DFT results

DFT (r2SCAN) predicts that In3Ti4B2 (No. 187) has a net spin moment of 0.0 μB per atom.

r2SCAN+U predicts that V5Mg9CaO15 (No. 8) has a net spin moment of 0.0 μB per atom.

DFT (r2SCAN) predicts that wurtzite InN has a net spin moment of 0.0 μB per atom.

DFT (r2SCAN) gives Cu5TeS4 (No. 6) a net spin moment of 0.0 μB per atom.